Simulation summary

Q: What does HISS give for F_O in amorphous In-Ga-Zn-O (In:Ga:Zn = 5:1:6) (at an O site originally bonded to Zn at 1.94 Å, Zn at 1.97 Å, Zn at 2.03 Å, In at 2.10 Å) (remark: a learned potential made the glass; not checked against measurements; one site in one model)?
A: The incorporation energy of ½F2 into the O vacancy (initial charge 0, final charge +1, Fermi energy at the CBM, negative if exothermic) is -4.97 eV and the incorporation energy of ½F2 into the O vacancy (initial charge +2, final charge +1, Fermi energy at the CBM, negative if exothermic) is -5.06 eV.

Q: What does LDA on r2SCAN+rVV10 geometries give for a self-standing TiO2(100) film of 6 cationic layers derived from the bulk brookite structure (indexed on a 9.2 × 5.4 × 5.1 Å cell, bare) (remark: not checked against measurements)?
A: The γ_surf (mean of both faces) is 1.21 J m⁻² and the absolute vacuum-level difference between the two surfaces is 0.00 eV.